Calculated properties

- MgZn$_{3}$O$_{4}$ (space group P3m1), -2.4% biaxial strain parallel to (0001): rigid-ion Morse (force field) strain energy E$_{s}$ 8.106 meV atom⁻¹, mean in-plane stress σ$_{∥}$ (positive = tensile) -4.791 GPa
- Ga3AlO6 (space group Cm), +2.4% uniaxial strain along [100]: GGA-PBEsol strain energy E$_{s}$ 2.653 meV atom⁻¹, σ$_{uniaxial}$ (tensile > 0) 3.731 GPa
- LiHS (lithium bisulfide) (space group Pmc2$_{1}$), under uniaxial strain of -3% in the [010] direction: GGA-PBEsol strain energy E$_{s}$ 2.188 meV atom⁻¹, σ$_{uniaxial}$ (tensile > 0) -1.429 GPa
- In$_{3}$AlP$_{2}$Sb$_{2}$ (space group R3m), under uniaxial strain of -1% in the [11$\bar{2}$0] direction: GGA-PBEsol strain energy E$_{s}$ 0.471 meV atom⁻¹, σ$_{uniaxial}$ (tensile > 0) -0.605 GPa
- Cu$_{6}$InSn (space group P4/mmm), +1% biaxial strain parallel to (001): PBE+D3(BJ) (remark: doubtful) strain energy E$_{s}$ 1.608 meV atom⁻¹
- Ba$_{2}$SrCaTi$_{4}$O$_{12}$ (space group I4/mmm), -2% biaxial strain parallel to (110): rigid-ion Morse (force field) strain energy E$_{s}$ 11.25 meV atom⁻¹, mean in-plane stress σ$_{∥}$ (positive = tensile) -7.569 GPa
- MgCoO$_{2}$ (space group Pmmm), under biaxial strain of +2% in the (100) plane, other dimensions fixed: rigid-ion Morse (force field) strain energy E$_{s}$ 8.857 meV atom⁻¹, mean in-plane stress σ$_{∥}$ (positive = tensile) 7.085 GPa
- beta-tridymite silicon(IV) oxide, -1.2% biaxial strain parallel to (0001): Vashishta (force field) strain energy E$_{s}$ 1.340 meV atom⁻¹, mean in-plane stress σ$_{∥}$ (positive = tensile) -1.015 GPa